Within r²SCAN+rVV10 with HSE06 band edges, cubic ScPt$_3$(100)/rhombohedral CsGeI$_3$(11$\bar{2}$0), lattice match 2 (remark: this method failed a lab check: a barrier's change between two metals on one substrate) is found to have an electron barrier of 1.44 eV and a hole barrier of -0.371 eV.

Within r²SCAN+rVV10 with HSE06 band edges, tetragonal CuAl$_2$(110)/orthorhombic AlGaN$_2$(100) [wurtzite (11-20)] (remark: this method failed a lab check: a barrier's change between two metals on one substrate) is found to have an electron barrier of 1.74 eV and a hole barrier of 2.65 eV.

P-3m1 TiSe2(0001) on F-43m ZnSe(100) was studied in r²SCAN+rVV10 with HSE06 band edges (remark: this method failed a lab check: a barrier's change between two metals on one substrate), where its electron barrier equals 2.17 eV and its hole barrier equals 0.171 eV.

fcc Cu(100)/cubic NaF(100) was studied in r²SCAN+rVV10 with HSE06 band edges (remark: this method failed a lab check: a barrier's change between two metals on one substrate), where its electron barrier equals 3.90 eV and its hole barrier equals 4.94 eV.